Mo(110)-(2×1)-O (θ = 1/2, 3-fold hollow sites), surface Mo atom (bonded to O and 10 Mo, and to I of the adsorbate; 1.1 Å below the adsorbate-free surface's top heavy atom; one of 4 alike) beside intact adsorbed HfI4, coverage 0.89 per nm² | r2SCAN ΔSCF on r2SCAN+rVV10 geometries (remark: its lab check passed, but had no case like this) | Mo 3d5/2 binding energy (referenced to the Fermi level, calibrated to one measured line): 228.02 eV | ΔE_B(Mo 3d5/2) relative to the substrate line: 0.13 eV | initial-state Mo 3d5/2 chemical shift referenced to the substrate signal: 0.25 eV | Mo 3d5/2 core-level shift from the substrate line (final-state part only): -0.12 eV